platinum (Pt), +2.25% biaxial strain in the (111) plane by LDA (VWN) => DOS near EF (about ±0.2 eV) 1.764 states/eV per atom, mean Fermi speed 4.242 10⁵ m/s, direction-averaged Drude plasma frequency 8.744 eV, ab-plane unscreened plasma frequency 8.394 eV, unscreened plasma frequency along c 9.404 eV, direction-averaged resistivity scaling figure of merit (ρ0λ) 3.665 10⁻¹⁶ Ω m² [experiment: unstrained Pt (Fm-3m): plasma energy = 5.1 eV, plasma energy = 6.6 eV (300 K, infrared Drude fit)]
Hf3TaCN3 (P3m1) by v2-sregTM => DOS near EF (about ±0.2 eV) 0.241 states/eV per atom